Calculated properties

crystal	symmetry	method	result
Au$_{5}$EuKGe$_{3}$	P4/nmm, No. 129	the learned potential PET-OMATPES, at its own relaxed structure and not DFT's	volume after relaxation with a machine-learning potential only 21.93 Å³/atom; formation energy from geometry optimization with a machine learning interatomic potential alone -0.390 eV per atom; energy above hull after MLIP-only relaxation 32 meV/atom
alpha-CsCrI3	P63/mmc	r2SCAN	formation energy from the elements -1.09 eV per atom
Ir$_{5}$WP	P4/mmm, No. 123	r2SCAN	bulk modulus 331 GPa
Li2SnN2	P-3m1	r2SCAN+rVV10	V/N 9.9 Å³/atom
VCsI$_{3}$	P6$_{3}$/mmc, No. 194	r2SCAN	ρ 4.68 g cm⁻³; signed distance to the hull of all other phases (positive above) -34 meV/atom; atomization energy per atom 3.09 eV per atom
NbCr$_{2}$SbO$_{8}$	Imm2, No. 44	r2SCAN	formation energy from the elements -2.33 eV per atom
LuTl$_{2}$NaF$_{6}$	C2/m, No. 12	r2SCAN	V/N 16.7 Å³/atom
CrSrO$_{2}$	P4/mmm, No. 123	r2SCAN linear response, mean field	molecular-field Néel point from a linear-response calculation 886 K
Li$_{2}$C$_{2}$O$_{4}$	P2$_{1}$/c, No. 14	r2SCAN+rVV10	V/N 9.1 Å³/atom
Mn5Ge3N	P63/mcm	r2SCAN	magnetic moment per atom 0.00 μ_B/atom
CoF3	Fd-3m	r2SCAN+rVV10	magnetic moment per atom 0.25 μ_B/atom
SnGa$_{2}$Ge$_{2}$Te$_{3}$	R3m, No. 160	r2SCAN with spin-orbit coupling	Rashba parameter at the conduction band minimum (r2SCAN) 0.20 eV Å; proportion of conduction band edge spin polarization along one axis, r2SCAN meta-GGA 50 %; r2SCAN overall share of conduction-band-edge spins along a single axis 50 %; r2SCAN VBM valley splitting 0.000 meV
Li2FeO2	R-3m	r2SCAN	magnetic moment per atom 0.00 μ_B/atom
MgLiBO$_{3}$	P$\bar{1}$, No. 2	HSE06	formation energy from the elements -2.61 eV per atom
Sn$_{8}$Si$_{17}$O$_{32}$S$_{18}$	P$\bar{3}$m1, No. 164	r2SCAN+rVV10	V/N 17.7 Å³/atom
NiTa2N2	I4/mmm	r2SCAN	computed band gap 0.00 eV
CeTh2H6	I4/mmm	r2SCAN+rVV10	ρ 8.22 g cm⁻³; atomization energy per atom 4.09 eV per atom
Re$_{2}$MnO$_{8}$	C2/m, No. 12	r2SCAN+U+rVV10	magnetic moment per atom 0.00 μ_B/atom
LiOH·4H$_{2}$O	P1, No. 1	r2SCAN+D4	frequency of the most intense Raman mode above 50 cm⁻¹ 3286 cm-1; scattering efficiency S of the strongest band at Raman shifts above 50 cm⁻¹ 50.8 10⁻⁹ per cm and steradian; total Raman efficiency S$_{tot}$ for shifts above 50 cm⁻¹ without LO lines 265.3 10⁻⁹ per cm and steradian; Raman peak area ratio A$_{strongest}$/A$_{total}$ for non-LO modes above 50 cm⁻¹ 19 %; highest Γ-point phonon frequency without LO–TO splitting 3731 cm-1
Pt5In6	P4/mmm	PBE	bulk modulus 116 GPa
AlNa$_{3}$As$_{2}$	Ibam, No. 72	a fit to the RPA's screening (on r2SCAN's bands)	range-separation parameter 1.06 Å⁻¹
Ti$_{2}$CaO$_{4}$	I4$_{1}$/a, No. 88	r2SCAN+U	computed band gap 1.48 eV
downeyite (SeO$_{2}$)	-	diffusion Monte Carlo on cohesion (with LDA's fixed nodes)	DMC cohesive energy 3.32 eV per atom
GaFe$_{2}$AgTe$_{4}$	I$\bar{4}$2m, No. 121	HSE06	computed minimum direct band gap 2.00 eV